First-principles data

Q: What does LAK on r2SCAN geometries give for an O atom (bonded to 2 In, 1 Ga and 1 Zn; 2.65 Å from the defect) at interstitial H (charge -1; as H on metal; nearest metals Ga at 1.6 Å, Ga at 2.5 Å, In at 2.7 Å, Ga at 3.2 Å and Ga at 3.8 Å) in low-density a-InGaZnO4 model with ρ = 5.24 g·cm⁻³ (remark: such values missed their lab check; a learned potential made the glass; usually not the lowest form at this charge)?
A: The oxygen-17 quadrupolar coupling C_Q is 2.39 MHz.